Calculated properties

SnSe2O6 (space group P21/c), N substituting for O (site 2 of 3), 8.33% N by GGA-PBE => net μ_spin per cell 1 Bohr magnetons, highest spin moment of any atom 0.877 Bohr magnetons
IrLaSi₃ (space group #107) by r²SCAN (remark: doubtful: it includes the strain energy of another functional's geometry) => formation energy -0.9 eV/atom
inverse spinel Cd₂O₄Sn (space group #74), N dopant on an O site (N_O) (next to 3 Cd and 1 Sn), 1/16 substitution by GGA-PBE => a-axis lattice constant 6.500 Å, unit-cell edge length b 6.549 Å, lattice parameter c 9.591 Å, average bond length at the dopant site (4 nearest neighbors) 2.194 Å, relative change in mean atomic volume 0.254 %
α-CaF₂(111), 6.4 Å slab by LDA (remark: doubtful: it includes the strain energy of another functional's geometry) => γ_surf 0.6 J/m^2 [experiment: surface energy = 0.45 J/m² (fluorite, single crystal, (111) face, cleavage)]
C₂IY₃ (space group #164), neutral I vacancy defect (Vac_I), 24-atom supercell, referenced to the pure elements by PET-OMat-S (machine-learned potential) => E_form 2.6 eV
In₄S₃Se (space group #6) by GGA-PBEsol => polycrystalline longitudinal sound velocity 3.272 km s⁻¹, S-wave velocity of the polycrystalline material 1.900 km s⁻¹, Debye temperature (elastic) 218.4 K
In₂Sb₂SeTe₅, free-standing 2D crystal by r²SCAN (remark: doubtful: it includes the strain energy of another functional's geometry) => formation energy -0.2 eV/atom
FeMnP₂Te₆, free-standing 2D crystal by GGA-PBEsol (remark: doubtful) => WF 4.6 eV
Co₃NiO₆Pd₂(100) (space group #12), 14.2 Å slab by GGA-PBE => WF 5.0 eV
Mo4Se3Te5 (space group Cm) by HSE06@PBE => calculated largest gap near EF 1.053 eV, calculated energy gap between occupied and unoccupied states 1.053 eV
w-BN(112̄0) (space group #186), 5.1 Å slab by LDA => electron affinity 3.0 eV [experiment: BN (cubic, F-43m): electron affinity = -0.3 eV]
Al₂GaInO₆ (space group #1), neutral O vacancy defect (Vac_O) (next to 2 Ga and 1 In), 30-atom supercell, referenced to the pure elements by GGA-PBEsol (remark: doubtful: it relaxed to a cell whose proportions differ from the given one's by over 8%) => E_form 2.9 eV
CuLi₂O₂(010) (space group #71), 7.2 Å slab by LDA => mean nearest-neighbour (NN) spacing 1.873 Å, geometric slab thickness excluding atomic radii 5.486 Å, shortest interatomic distance 1.826 Å
BaCINS (space group #11) by optB88-vdW => atomic volume 27 Å3/atom
Bi₂O₆Sr (space group #162), N dopant on an O site (N_O), 1/18 substitution by GGA-PBEsol => net μ_spin per cell 0.999 Bohr magnetons
galena (PbS) (space group Fm-3m), In substituting for Pb, 1 in 16 by GGA-PBE => a-axis lattice constant 5.997 Å, average bond length at the dopant site (6 nearest neighbors) 2.936 Å, relative change in mean atomic volume -0.850 %
2H-SSeW (space group #186), neutral Se vacancy defect (Vac_Se), 24-atom supercell, referenced to the pure elements by rev-vdW-DF2 => E_form 2.9 eV
CW₂ (space group #162), neutral interstitial C (Cᵢ), supercell of 27 atoms, under carbon-rich conditions by PET-MAD-S 1.6 (machine-learned potential) => E_form 1.2 eV
MnZnS2 (space group P4/mmm) by PET-OMat-S (machine-learned potential) => formation energy -0.5 eV/atom
HfZr3N4 (space group Imm2), Cl substituting for N (next to 2 Hf and 4 Zr), 6.25% Cl by r²SCAN => density of states within about 0.4 eV of the Fermi energy 0.272 states/eV per atom
NbO₄Ti(100) (space group #65), 6.6 Å slab by GGA-PBEsol => γ_surf 0.6 J/m^2
C₄NbTa₃ (space group #221) by PET-OMAD-S (machine-learned potential) => formation energy -0.7 eV/atom
SeTe₇W₄ (space group #6), neutral antisite Se on the Te sublattice (Se_Te) (site 2 of 7), 24-atom supercell, referenced to the pure elements by optB88-vdW (remark: doubtful: it includes the strain energy of another functional's geometry) => E_form -0.8 eV
GeO₄Ti (space group #65), neutral Ti vacancy defect (Vac_Ti), 24-atom supercell, referenced to the pure elements by GGA-PBEsol => E_form 14.9 eV